Simulation summary

The Mn–N complex (Mn_Ga–N_i) in gallium nitride (charge 0, spin 5/2, about C1 symmetry, nucleus: Ga with 4 N at 1.91 to 1.96 Å, 3.38 Å from the atom with the most spin) was studied in HSE06 (remark: a state with opposed spins is lower; not HSE06's ground state; the isotropic part lacks core polarization), where its ⁶⁹Ga A-tensor eigenvalue of least magnitude equals 30.4 MHz, its middle principal value of A(⁶⁹Ga) by magnitude equals 30.5 MHz and its largest-magnitude principal value of the ⁶⁹Ga hyperfine tensor equals 44.4 MHz.